First-principles data

Ti(NMe2)4 adsorbed on Mo(110), with half a layer of O in threefold hollows (2×1), molecular adsorbate, areal density 0.89 nm⁻² by vdW-DF2 (remark: at best metastable, as a reacted form is lower in r2SCAN+rVV10) => length of the shortest adsorbate-to-surface Ti-O bond 2.04 angstrom
Ti(OiPr)4 adsorbed on Ru(0001), with a quarter layer of O in hcp hollows (2×2), molecular adsorbate, areal density 0.57 nm⁻² by vdW-DF2 => length of the shortest adsorbate-to-surface Ti-O bond 2.18 angstrom